Relaxed structures from a DFT study of a Si vacancy near the interface of SiO2 on 4H-SiC(1-100)

They can include metastable forms and reference structures, such as a clean host or a free molecule. Learned potentials proposed many of the starting structures, and made any amorphous part.

A periodic cell (C80H4O69Si111), relaxed in r2SCAN:
264
Lattice="12.3112 0 0 0 10.0772 0 -0.1149 0.7693 25.09" pbc="T T T"
C 4.607 7.208 0.144
Si 7.625 5.178 0.18
Si 4.529 5.294 0.169
C 7.762 7.084 0.194
C 1.49 7.199 0.23
H 3.038 10.053 0.172
Si 1.48 5.309 0.31
Si 10.748 5.159 0.351
C 10.743 7.052 0.366
C 6.076 4.594 1.049
Si 6.164 7.79 1.046
Si 6.097 2.71 1.139
Si 3.029 2.801 1.127
C 9.151 4.559 1.131
Si 3.057 7.782 1.12
Si 9.185 2.715 1.23
Si 12.296 2.668 1.162
C 12.3 4.554 1.174
C 3.035 4.695 1.182
Si 9.213 7.776 1.191
Si 12.281 7.778 1.177
C 3.045 9.651 1.194
C 6.169 9.673 1.157
C 9.193 9.671 1.178
C 12.236 9.657 1.193
Si 1.501 0.214 2.041
Si 4.595 0.224 2.021
C 1.531 2.107 2.036
C 4.554 2.122 2.01
Si 7.665 0.209 2.09
Si 10.723 0.204 2.096
C 7.633 2.106 2.074
C 10.743 2.099 2.076
C 6.148 7.138 2.847
Si 6.109 5.238 2.873
Si 9.175 5.232 2.918
Si 12.279 5.221 2.947
Si 3.044 5.273 2.945
C 9.205 7.129 2.944
C 12.282 7.123 2.938
C 3.052 7.161 2.911
Si 1.516 2.729 3.823
Si 4.573 2.734 3.804
Si 7.648 2.727 3.836
Si 10.739 2.723 3.84
C 1.508 4.618 3.838
C 4.584 4.625 3.804
C 7.637 4.616 3.809
C 10.723 4.611 3.817
Si 1.51 7.77 3.817
Si 4.602 7.776 3.776
Si 7.661 7.757 3.808
Si 10.743 7.752 3.834
C 7.666 9.646 3.848
C 1.502 9.659 3.822
C 4.596 9.665 3.803
C 10.733 9.641 3.855
Si 3.051 0.212 4.7
Si 6.123 0.213 4.712
Si 9.2 0.202 4.739
Si 12.28 0.205 4.722
C 3.051 2.107 4.712
C 6.11 2.107 4.706
C 9.196 2.1 4.727
C 12.282 2.103 4.713
Si 7.644 5.25 5.596
Si 10.725 5.244 5.598
Si 1.496 5.25 5.61
Si 4.581 5.254 5.581
C 1.504 7.146 5.598
C 7.66 7.142 5.586
C 10.737 7.136 5.609
C 4.593 7.151 5.565
Si 3.049 2.734 6.49
Si 6.122 2.734 6.481
Si 9.201 2.724 6.505
Si 12.274 2.727 6.486
C 3.044 4.622 6.483
C 6.098 4.62 6.486
C 9.19 4.614 6.488
C 12.257 4.617 6.495
Si 3.051 7.777 6.467
Si 6.127 7.774 6.466
Si 9.197 7.763 6.493
Si 12.273 7.763 6.498
C 3.053 9.667 6.481
C 6.126 9.662 6.486
C 9.205 9.651 6.511
C 12.279 9.651 6.497
C 1.499 2.104 7.361
C 4.601 2.133 7.383
C 7.655 2.099 7.38
C 10.749 2.102 7.399
Si 1.506 10.288 7.373
Si 4.594 10.299 7.376
Si 7.663 10.283 7.387
Si 10.748 10.28 7.398
C 6.137 7.147 8.231
C 3.041 7.155 8.242
Si 9.185 5.247 8.272
Si 12.241 5.242 8.279
Si 3.022 5.267 8.257
Si 6.089 5.264 8.26
C 9.193 7.139 8.274
C 12.262 7.135 8.283
Si 1.496 2.719 9.13
C 1.476 4.61 9.13
C 7.63 4.603 9.098
Si 4.606 7.745 9.118
Si 1.504 7.772 9.141
C 4.607 9.645 9.139
Si 7.659 2.72 9.157
Si 10.753 2.718 9.188
Si 4.615 2.781 9.16
C 10.703 4.61 9.211
Si 7.651 7.761 9.157
Si 10.721 7.755 9.185
C 10.758 9.643 9.177
C 1.505 9.656 9.151
C 7.665 9.655 9.168
C 4.54 4.718 9.255
C 3.065 2.075 9.921
C 9.207 2.071 10.026
Si 3.068 10.259 10.005
C -0.004 2.11 10.105
C 6.135 2.163 10.101
Si -0.019 10.284 10.081
Si 6.125 10.304 10.052
Si 9.218 10.263 10.054
C 4.381 5.367 10.67
Si 7.571 5.212 10.838
C 4.59 6.936 10.837
Si 1.503 5.263 10.882
C 1.505 7.146 10.917
C 7.648 7.099 10.938
Si 10.687 5.241 11.021
C 10.704 7.132 10.99
Si 3.124 2.779 11.59
C 3.232 4.713 11.573
Si 3.111 7.705 11.725
Si 9.239 2.63 11.803
C 9.045 4.507 11.807
Si 6.117 7.697 11.833
Si -0.033 7.767 11.806
C 3.101 9.583 11.774
C 6.117 9.604 11.78
C 9.238 9.638 11.836
Si 0.018 2.762 11.92
C -0.037 4.65 11.902
Si 9.17 7.769 11.872
C -0.003 9.633 11.875
Si 6.183 2.808 11.954
C 1.678 2.11 12.628
C 4.555 2.13 12.627
C 7.724 1.978 12.726
C 10.78 2.073 12.711
Si 1.598 10.247 12.666
Si 7.664 10.216 12.679
Si 4.607 10.293 12.661
Si 10.777 10.276 12.785
O 8.652 4.825 13.192
O 3.348 6.998 13.204
Si 3.117 5.392 13.339
O -0.057 7.101 13.307
O 6.367 7.36 13.457
O 8.972 7.462 13.492
Si 0.136 5.5 13.577
H 10.683 2.453 13.738
Si 7.266 4.069 13.735
O 2.139 2.533 13.967
O 1.66 5.242 14.028
O 7.687 2.507 14.113
Si 3.775 2.805 14.146
H 4.606 9.848 14.07
O 7.596 9.587 14.184
O 1.733 9.737 14.2
O 4.058 4.433 14.265
Si 7.646 7.962 14.331
O 10.83 9.818 14.357
O 11.476 5.055 14.787
O 6.761 4.894 15.009
O 4.233 2.125 15.511
Si 1.77 8.991 15.632
O 2.797 7.727 15.716
O 7.672 7.707 15.934
O 0.249 8.503 15.929
Si 11.197 9.391 15.88
Si 11.327 4.646 16.345
O 11.034 3.055 16.428
O 5.078 6.376 16.39
Si 6.107 5.117 16.47
O 9.963 8.64 16.564
O 2.284 10.085 16.725
O 11.521 0.578 16.818
Si 3.996 7.496 16.799
Si 4.173 2.831 16.965
O 10.053 5.386 16.996
O 5.453 3.778 17.098
O 2.921 3.851 17.084
O 4.623 8.999 17.08
O 0.41 4.915 17.167
Si 8.529 8.304 17.225
O 7.343 5.312 17.447
Si 11.695 2.007 17.471
O 0.931 2.404 17.731
Si 3.578 10.115 17.711
Si 1.509 3.915 17.849
O 7.787 9.593 17.937
O 4.139 1.543 17.95
Si 8.81 5.513 18.033
O 3.276 7.054 18.191
O 8.764 7.128 18.354
O 11.022 2.136 18.928
O 8.961 4.338 19.16
O 3.165 9.541 19.171
O 1.803 4.329 19.381
Si 3.336 7.964 19.536
Si 8.027 10.18 19.47
O 9.602 9.775 19.595
O 7.903 1.768 19.758
O 4.818 7.746 20.132
Si 8.578 3.224 20.315
O 11.696 8.132 20.33
O 2.088 7.546 20.449
O 7.016 9.298 20.444
Si 11.284 2.137 20.53
Si 10.68 9.355 20.721
Si 1.198 4.326 20.88
O 0.201 3.061 21.016
O 11.556 10.692 21.023
O 9.906 2.746 21.117
O 0.373 5.717 21.079
Si 0.611 7.323 21.063
Si 6.109 8.056 21.051
O 6.935 6.666 21.235
O 7.798 4.171 21.423
O 2.433 4.138 21.948
O 9.679 8.974 21.925
Si 7.808 5.639 22.154
O 9.244 6.427 22.343
O 5.486 8.352 22.509
O 0.625 7.911 22.557
Si 9.376 7.897 23.057
O 2.935 8.981 23.104
Si 2.741 4.515 23.491
Si 1.404 8.806 23.634
Si 4.475 8.941 23.6
O 4.091 5.429 23.75
O 7.318 5.468 23.707
O 0.764 10.319 23.681
O 4.969 10.506 23.73
O 7.646 0.916 23.857
O 10.493 0.887 23.887
O 1.456 5.432 23.903
O 7.998 8.252 23.89
H 10.687 5.505 24.033
O 10.652 8.136 24.036
Si 6.17 1.133 24.552
Si 11.982 1.054 24.563
Si 9.069 1.224 24.599
O 2.858 3.272 24.572
O 5.956 2.743 24.748
O -0.093 2.673 24.77
O 9.078 2.845 24.817

A periodic cell (C80H4O69Si111, charge +1, net moment 1 μB), relaxed in r2SCAN:
264
Lattice="12.3112 0 0 0 10.0772 0 -0.1149 0.7693 25.09" pbc="T T T"
C 4.614 7.198 0.145
Si 7.624 5.165 0.173
Si 4.532 5.284 0.164
C 7.776 7.072 0.181
C 1.493 7.19 0.228
H 3.04 10.04 0.165
Si 10.748 5.141 0.337
Si 1.484 5.299 0.302
C 10.746 7.036 0.354
C 6.079 4.585 1.048
Si 6.099 2.7 1.131
Si 3.031 2.792 1.116
C 9.154 4.548 1.123
Si 3.06 7.773 1.121
Si 6.165 7.785 1.051
Si 9.185 2.703 1.22
Si 12.297 2.658 1.15
C 12.302 4.546 1.167
C 3.039 4.685 1.179
Si 9.216 7.777 1.197
Si 12.287 7.774 1.177
C 3.047 9.641 1.19
C 12.236 9.649 1.185
C 6.173 9.664 1.152
C 9.197 9.664 1.17
Si 1.501 0.206 2.032
Si 4.596 0.214 2.015
C 1.53 2.098 2.025
C 4.555 2.112 2.002
Si 7.667 0.201 2.084
Si 10.726 0.198 2.09
C 7.636 2.095 2.066
C 10.744 2.091 2.069
C 6.152 7.127 2.847
Si 6.111 5.227 2.868
Si 9.179 5.221 2.907
Si 12.278 5.212 2.938
Si 3.046 5.262 2.939
C 3.055 7.15 2.911
C 9.207 7.119 2.938
C 12.282 7.112 2.934
Si 1.512 2.717 3.808
Si 4.572 2.721 3.794
Si 7.651 2.717 3.826
Si 10.739 2.714 3.831
C 1.507 4.607 3.829
C 4.587 4.612 3.803
C 7.645 4.605 3.798
C 10.723 4.602 3.812
Si 7.663 7.749 3.807
Si 10.746 7.745 3.832
Si 1.512 7.76 3.814
Si 4.603 7.765 3.776
C 1.5 9.647 3.813
C 7.67 9.635 3.841
C 10.734 9.633 3.849
C 4.597 9.652 3.798
Si 3.047 0.197 4.69
Si 6.125 0.2 4.703
Si 9.202 0.194 4.733
Si 12.279 0.196 4.716
C 3.044 2.092 4.696
C 6.113 2.093 4.693
C 9.197 2.092 4.721
C 12.28 2.093 4.706
Si 1.491 5.239 5.596
Si 4.585 5.24 5.58
Si 7.658 5.239 5.581
Si 10.725 5.236 5.592
C 1.504 7.133 5.596
C 4.596 7.136 5.567
C 7.667 7.129 5.583
C 10.739 7.127 5.605
Si 3.037 2.717 6.467
Si 6.122 2.718 6.463
Si 9.201 2.717 6.498
Si 12.27 2.717 6.478
C 3.036 4.608 6.471
C 6.122 4.606 6.468
C 9.193 4.607 6.493
C 12.257 4.606 6.485
Si 3.051 7.756 6.468
Si 6.134 7.757 6.464
Si 9.202 7.757 6.49
Si 12.273 7.755 6.494
C 3.042 9.642 6.47
C 6.132 9.643 6.477
C 9.207 9.644 6.506
C 12.276 9.642 6.493
C 4.587 2.083 7.325
Si 4.587 10.271 7.342
C 1.492 2.09 7.355
C 7.655 2.096 7.373
C 10.746 2.098 7.398
Si 1.502 10.272 7.368
Si 7.666 10.277 7.378
Si 10.746 10.276 7.395
Si 6.128 5.25 8.249
C 6.148 7.132 8.238
Si 3.009 5.25 8.259
Si 9.193 5.242 8.277
Si 12.243 5.236 8.264
C 3.05 7.136 8.255
C 9.202 7.134 8.272
C 12.264 7.128 8.28
C 4.565 4.543 8.96
Si 1.48 2.705 9.122
Si 4.583 2.692 9.096
Si 7.653 2.722 9.147
C 1.463 4.597 9.129
Si 4.619 7.748 9.111
Si 1.504 7.756 9.144
C 4.596 9.642 9.111
Si 10.748 2.72 9.186
C 7.645 4.613 9.155
C 10.718 4.612 9.209
Si 7.67 7.763 9.159
Si 10.726 7.758 9.183
C 1.495 9.637 9.15
C 7.673 9.647 9.157
C 10.753 9.645 9.177
C 3.041 2.041 9.913
C 6.106 2.097 10.012
C 9.194 2.082 10.027
Si 3.053 10.226 10.005
Si 6.123 10.276 10.015
C -0.017 2.105 10.113
Si -0.026 10.276 10.086
Si 9.215 10.275 10.055
Si 1.443 5.244 10.886
Si 7.644 5.272 10.906
C 1.509 7.127 10.92
C 4.672 7.333 10.907
Si 10.726 5.262 11.009
C 7.688 7.15 10.952
C 10.713 7.149 10.992
Si 3.04 2.684 11.606
Si 6.054 2.697 11.78
Si 9.23 2.671 11.793
C 2.837 4.502 11.797
C 9.166 4.546 11.832
Si 3.094 7.688 11.767
Si -0.031 7.762 11.814
C 3.07 9.574 11.79
C 6.144 9.682 11.784
C 9.232 9.686 11.848
Si -0.012 2.753 11.932
C 12.251 4.645 11.941
Si 6.189 7.796 11.863
Si 9.187 7.814 11.89
C -0.019 9.623 11.88
C 6.491 4.453 12.078
C 4.507 2.084 12.612
C 1.612 2.034 12.678
C 7.652 2.092 12.696
C 10.747 2.075 12.727
Si 1.562 10.207 12.703
Si 4.586 10.267 12.668
Si 7.663 10.299 12.698
Si 10.772 10.282 12.806
O 3.317 6.913 13.202
O 8.93 4.857 13.251
O -0.061 7.104 13.314
Si 3.013 5.335 13.438
O 6.389 7.465 13.484
O 8.974 7.527 13.513
Si 0.098 5.509 13.636
H 10.668 2.473 13.749
Si 7.409 4.351 13.7
O 2.116 2.499 13.971
O 7.502 2.72 14
Si 3.758 2.777 14.142
H 4.612 9.809 14.072
O 1.589 5.258 14.2
O 1.726 9.678 14.218
O 7.621 9.683 14.208
O 4.04 4.402 14.293
Si 7.665 8.054 14.365
O 10.838 9.81 14.369
O 11.408 5.088 14.822
O 6.843 5.057 15
O 4.207 2.079 15.497
O 2.804 7.712 15.734
Si 1.769 8.967 15.67
Si 11.205 9.395 15.902
O 7.673 7.773 15.957
O 0.244 8.49 15.964
Si 11.322 4.669 16.382
O 5.088 6.385 16.407
O 11.025 3.077 16.455
Si 6.139 5.149 16.46
O 9.966 8.667 16.599
O 2.291 10.077 16.74
O 11.543 0.601 16.803
Si 4.006 7.502 16.82
Si 4.196 2.829 16.936
O 5.494 3.763 16.979
O 2.954 3.859 17.084
O 10.065 5.418 17.052
O 4.635 9.006 17.082
O 0.428 4.927 17.165
Si 8.53 8.338 17.261
Si 11.71 2.022 17.475
O 7.346 5.313 17.476
O 0.948 2.418 17.714
Si 3.595 10.127 17.717
Si 1.533 3.926 17.84
O 4.168 1.554 17.939
O 7.783 9.625 17.961
Si 8.809 5.536 18.072
O 3.285 7.069 18.211
O 8.745 7.153 18.381
O 11.044 2.132 18.936
O 8.965 4.358 19.194
O 3.188 9.562 19.182
O 1.822 4.333 19.374
Si 8.032 10.199 19.495
Si 3.346 7.985 19.552
O 9.608 9.79 19.606
O 7.907 1.781 19.78
O 4.827 7.761 20.149
Si 8.588 3.229 20.334
O 11.703 8.138 20.328
Si 11.3 2.141 20.538
O 2.096 7.574 20.466
O 7.029 9.308 20.47
Si 10.691 9.362 20.723
Si 1.214 4.33 20.87
O 0.218 3.065 21.017
O 11.566 10.696 21.038
O 9.922 2.752 21.127
O 0.389 5.721 21.068
Si 0.617 7.327 21.061
Si 6.123 8.06 21.06
O 6.949 6.668 21.232
O 7.796 4.16 21.444
O 2.449 4.14 21.938
O 9.689 8.969 21.927
Si 7.806 5.632 22.152
O 9.247 6.414 22.351
O 5.511 8.338 22.529
O 0.613 7.902 22.564
Si 9.379 7.886 23.044
O 2.941 8.96 23.102
Si 2.749 4.508 23.481
Si 1.409 8.796 23.628
Si 4.481 8.931 23.598
O 4.098 5.422 23.748
O 7.309 5.466 23.704
O 0.775 10.311 23.68
O 4.965 10.499 23.73
O 7.647 0.904 23.85
O 10.496 0.875 23.88
O 1.463 5.423 23.897
O 8.011 8.251 23.899
H 10.693 5.493 24.018
O 10.641 8.139 24.047
Si 6.171 1.125 24.542
Si 11.986 1.046 24.552
Si 9.071 1.215 24.586
O 2.863 3.265 24.563
O 5.96 2.734 24.742
O -0.094 2.665 24.761
O 9.08 2.836 24.808

A periodic cell (C80H4O69Si111, charge -1, net moment 1 μB), relaxed in r2SCAN:
264
Lattice="12.3112 0 0 0 10.0772 0 -0.1149 0.7693 25.09" pbc="T T T"
C 4.608 7.197 0.149
Si 7.626 5.17 0.184
Si 4.531 5.282 0.173
C 7.763 7.075 0.198
C 1.491 7.187 0.232
H 3.037 10.036 0.17
Si 10.749 5.147 0.346
Si 1.48 5.296 0.311
C 10.744 7.04 0.367
C 6.077 4.582 1.048
Si 6.097 2.697 1.137
Si 3.029 2.787 1.123
C 9.153 4.546 1.123
Si 3.057 7.768 1.129
Si 6.165 7.778 1.053
Si 9.185 2.702 1.225
Si 12.295 2.655 1.157
C 12.299 4.541 1.167
C 3.036 4.681 1.179
Si 9.215 7.764 1.195
Si 12.281 7.765 1.182
C 3.044 9.636 1.194
C 12.234 9.643 1.189
C 6.168 9.661 1.156
C 9.193 9.659 1.175
Si 1.499 0.2 2.041
Si 4.593 0.209 2.023
C 1.528 2.092 2.025
C 4.553 2.107 2.002
Si 7.665 0.196 2.091
Si 10.723 0.192 2.097
C 7.634 2.092 2.066
C 10.742 2.087 2.07
C 6.148 7.123 2.848
Si 6.109 5.223 2.877
Si 9.177 5.218 2.914
Si 12.277 5.206 2.945
Si 3.044 5.255 2.947
C 3.052 7.144 2.913
C 9.206 7.115 2.941
C 12.282 7.108 2.937
Si 1.512 2.713 3.815
Si 4.57 2.716 3.802
Si 7.648 2.713 3.832
Si 10.737 2.71 3.837
C 1.503 4.602 3.826
C 4.585 4.607 3.802
C 7.644 4.601 3.797
C 10.721 4.597 3.813
Si 7.663 7.742 3.812
Si 10.743 7.738 3.837
Si 1.51 7.753 3.823
Si 4.602 7.758 3.785
C 1.498 9.641 3.815
C 4.595 9.647 3.8
C 7.667 9.63 3.843
C 10.732 9.627 3.851
Si 3.046 0.191 4.7
Si 6.122 0.194 4.712
Si 9.199 0.189 4.739
Si 12.277 0.191 4.722
C 3.042 2.086 4.695
C 6.111 2.088 4.692
C 9.195 2.087 4.72
C 12.278 2.087 4.705
Si 1.494 5.231 5.604
Si 4.583 5.23 5.592
Si 7.651 5.231 5.59
Si 10.724 5.23 5.601
C 1.503 7.127 5.597
C 4.595 7.129 5.567
C 7.665 7.124 5.583
C 10.737 7.122 5.606
Si 3.041 2.716 6.475
Si 6.115 2.717 6.471
Si 9.197 2.713 6.504
Si 12.271 2.713 6.484
C 3.028 4.605 6.467
C 6.124 4.602 6.466
C 9.191 4.602 6.492
C 12.256 4.602 6.484
Si 3.052 7.746 6.481
Si 6.13 7.748 6.477
Si 9.198 7.749 6.495
Si 12.274 7.748 6.5
C 3.041 9.635 6.471
C 6.129 9.636 6.477
C 9.204 9.639 6.506
C 12.274 9.636 6.492
C 4.584 2.074 7.326
C 1.491 2.084 7.352
C 7.653 2.091 7.37
C 10.744 2.093 7.394
Si 1.503 10.268 7.374
Si 4.585 10.268 7.353
Si 7.661 10.273 7.383
Si 10.745 10.272 7.398
C 6.143 7.123 8.239
Si 3.041 5.228 8.278
Si 6.094 5.232 8.272
Si 9.186 5.234 8.286
Si 12.25 5.229 8.273
C 3.052 7.126 8.256
C 9.2 7.129 8.271
C 12.265 7.123 8.279
C 4.564 4.555 9.008
Si 1.485 2.706 9.127
Si 4.582 2.729 9.098
C 1.466 4.592 9.126
C 7.639 4.609 9.149
Si 1.511 7.746 9.147
Si 4.618 7.727 9.137
C 1.496 9.632 9.148
C 4.595 9.631 9.112
Si 7.646 2.722 9.152
Si 10.747 2.718 9.189
C 10.718 4.609 9.204
Si 7.662 7.754 9.161
Si 10.726 7.751 9.183
C 7.67 9.641 9.155
C 10.752 9.641 9.174
C 3.042 2.042 9.909
C 6.102 2.096 10.007
C 9.192 2.078 10.021
Si 3.058 10.231 10.006
Si 6.117 10.279 10.016
C -0.019 2.102 10.106
Si -0.024 10.275 10.082
Si 9.212 10.273 10.051
Si 1.481 5.233 10.896
Si 7.633 5.26 10.913
C 1.511 7.126 10.918
C 7.685 7.146 10.95
C 4.67 7.281 10.915
Si 10.728 5.255 11.014
C 10.715 7.149 10.989
Si 3.043 2.723 11.595
Si 6.055 2.712 11.78
Si 9.22 2.677 11.79
C 2.907 4.536 11.761
C 9.164 4.555 11.802
Si 3.111 7.68 11.759
Si -0.023 7.76 11.803
Si 6.171 7.785 11.847
C 3.067 9.571 11.789
C 6.143 9.677 11.783
C 9.229 9.684 11.843
Si -0.006 2.76 11.929
C -0.055 4.652 11.928
Si 9.184 7.811 11.877
C -0.018 9.624 11.876
C 6.457 4.478 12.087
C 4.505 2.088 12.603
C 1.612 2.042 12.653
C 7.638 2.093 12.676
C 10.744 2.081 12.713
Si 1.569 10.223 12.681
Si 4.583 10.275 12.653
Si 7.658 10.31 12.684
Si 10.771 10.29 12.785
O 8.924 4.855 13.241
O 3.293 6.938 13.221
O 12.249 7.107 13.31
Si 3.028 5.337 13.392
O 6.386 7.469 13.482
O 8.979 7.533 13.509
Si 0.117 5.508 13.61
H 10.663 2.474 13.736
Si 7.4 4.351 13.676
O 2.112 2.506 13.963
O 7.496 2.729 14
Si 3.752 2.789 14.116
H 4.609 9.815 14.059
O 1.602 5.264 14.185
O 1.714 9.698 14.212
O 7.627 9.692 14.201
O 4.035 4.41 14.302
Si 7.664 8.063 14.342
O 10.837 9.825 14.363
O 11.428 5.099 14.817
O 6.867 5.064 15
O 4.19 2.088 15.485
Si 1.766 8.983 15.648
O 2.797 7.726 15.738
O 7.675 7.787 15.945
Si 11.206 9.409 15.884
O 0.244 8.505 15.969
Si 11.326 4.682 16.365
Si 6.142 5.155 16.436
O 5.092 6.396 16.403
O 11.027 3.09 16.456
O 9.972 8.684 16.603
O 2.288 10.087 16.734
O 11.541 0.61 16.802
Si 4.008 7.511 16.803
Si 4.192 2.842 16.911
O 5.492 3.774 16.971
O 10.064 5.424 17.044
O 2.956 3.874 17.094
O 4.638 9.016 17.076
O 0.421 4.936 17.178
Si 8.53 8.348 17.242
Si 11.712 2.032 17.467
O 7.334 5.323 17.481
O 0.949 2.427 17.717
Si 3.597 10.141 17.697
Si 1.533 3.936 17.837
O 4.169 1.568 17.926
O 7.786 9.633 17.962
Si 8.803 5.545 18.054
O 3.296 7.078 18.204
O 8.745 7.163 18.368
O 11.048 2.14 18.933
O 8.963 4.369 19.185
O 3.196 9.578 19.169
O 1.824 4.336 19.376
Si 3.352 8.001 19.537
Si 8.032 10.205 19.493
O 9.608 9.803 19.614
O 7.906 1.791 19.779
O 4.83 7.775 20.144
Si 8.587 3.245 20.327
O 11.706 8.153 20.33
O 2.098 7.59 20.449
Si 11.299 2.151 20.534
O 7.028 9.319 20.472
Si 10.689 9.371 20.733
Si 1.216 4.339 20.871
O 0.214 3.078 21.018
O 11.564 10.708 21.04
O 9.921 2.765 21.119
O 0.395 5.734 21.06
Si 0.624 7.341 21.057
Si 6.121 8.07 21.065
O 6.945 6.676 21.234
O 7.798 4.176 21.438
O 2.447 4.147 21.941
O 9.689 8.973 21.93
Si 7.81 5.647 22.159
O 9.25 6.427 22.343
O 5.496 8.343 22.526
O 0.629 7.907 22.558
Si 9.384 7.895 23.062
O 2.938 8.97 23.108
Si 2.746 4.512 23.49
Si 1.407 8.796 23.641
Si 4.476 8.931 23.611
O 4.096 5.424 23.748
O 7.315 5.473 23.706
O 0.767 10.309 23.68
O 4.967 10.498 23.732
O 7.645 0.903 23.855
O 10.492 0.873 23.884
O 1.458 5.426 23.898
O 8.005 8.245 23.893
H 10.69 5.501 24.025
O 10.66 8.13 24.038
Si 11.98 1.041 24.564
Si 6.17 1.121 24.555
Si 9.069 1.21 24.6
O 2.86 3.264 24.562
O 5.959 2.732 24.743
O -0.097 2.661 24.762
O 9.078 2.832 24.81
